{"compound": "ZrRhPtAu", "space_group": "Pmmm", "method": "DFT-r2SCAN", "resistivity times mean free path along worst axis [×10⁻¹⁶ Ω m²]": 69.8}
{"compound": "Ni3PdO", "space_group": "Pm-3m", "method": "DFT-r2SCAN", "field gradient Vzz (Ni) [×10²¹ V/m²]": 6.48, "field gradient's asymmetry (Ni)": 0.00, "quadrupole coupling size (Ni) [MHz]": 25.4, "highest NQR line (Ni) [MHz]": 12.7, "field gradient Vzz (Pd) [×10²¹ V/m²]": 0.00, "field gradient Vzz (O) [×10²¹ V/m²]": 0.00}
{"compound": "SrLaAgTe3", "space_group": "Pnma", "method": "r2SCAN+rVV10", "mean Bader basin volume (Ag) [Å³]": 23.0, "mean Bader basin volume (Sr) [Å³]": 21.1, "mean Bader basin volume (La) [Å³]": 23.0, "mean Bader basin volume (Te) [Å³]": 43.1}
{"compound": "SrY2Se3", "space_group": "No. 164", "method": "r2SCAN+rVV10", "volume [Å³/atom]": 25.5}
{"compound": "Hf3S", "space_group": "Cmcm", "method": "DFT-r2SCAN", "formation energy [eV/atom]": -0.78}
{"compound": "LiAlSe2", "space_group": "No. 33", "method": "DFT-r2SCAN", "electrons per atom (filled shells, Al 3p)": 1.6, "electrons per atom (filled shells, Se 4p)": 4.9, "band centre from the valence band top (filled shells, Se 4p) [eV]": -1.59}
{"compound": "C24H42As2Cl2Pd", "space_group": "No. 2", "method": "r2SCAN+rVV10", "electrons per atom (filled shells, H 1s)": 0.6, "band centre from the valence band top (filled shells, H 1s) [eV]": -4.96, "electrons per atom (filled shells, Cl 3p)": 5.5, "band centre from the valence band top (filled shells, Cl 3p) [eV]": -1.86}
{"compound": "Hf2NiPt9", "space_group": "No. 123", "method": "DFT-r2SCAN", "states at the Fermi level per eV per atom of its element (Hf 5d)": 0.20, "states at the Fermi level per eV per atom of its element (Ni 3d)": 0.97, "states at the Fermi level per eV per atom of its element (Pt 5d)": 0.62}
{"compound": "Tl2CuNpCl8", "space_group": "P2/m", "method": "r2SCAN+rVV10", "electron density of states mass [m_e]": 2.6, "effective density of conduction states at 300 K [per cm³]": 1.1e+20, "distance to the next conduction band of its spin [eV]": 0.89, "hole mass [m_e]": 3.1, "hole density of states mass [m_e]": 5.2, "effective density of valence states at 300 K [per cm³]": 3e+20}
{"compound": "Cs2CrCl2F4", "space_group": "No. 139", "method": "DFT-HSE06", "sizes of the largest moments within atomic spheres (Cr) [μB]": 1.64}
{"compound": "Cs2Bi2MnS5", "space_group": "No. 62", "method": "r2SCAN+rVV10", "elastic constant (C44) [GPa]": 21.6, "elastic constant (C55) [GPa]": 13.1, "elastic constant (C66) [GPa]": 18.0}
{"compound": "AgIn2Se4", "space_group": "No. 111", "method": "r2SCAN+rVV10", "mean interband ε2 from 800 to 2500 nm": 3.1}